Simulation summary

Compound & System & Functional & Remark & ΔE, separated reactants → adsorbed products [eV] \\
\hline
amorphous HfO₂ surface bearing 6.7 OH groups per nm² & reaction HfCl4 → HfCl3* + Cl* at a full inhibitor layer of butylphosphonic acid (bound by BuPO3H2 + OH* → PC4H10O3* + H2O; 3.3 per nm²), 1.19 nm² cell & optB88-vdW//r²SCAN+rVV10 & not checked against measurements; one patch of a glass that a learned potential made & -1.27 \\